{"compound": "Cd3Zn2Te3Se2", "space_group": "Cm", "method": "GAM", "electron effective mass m* [m_0]": 0.06}
{"compound": "ordered Hf0.5Zr0.5SSe", "space_group": "C2/m, no. 12", "method": "rVV10", "electron effective mass m* [m_0]": 0.60}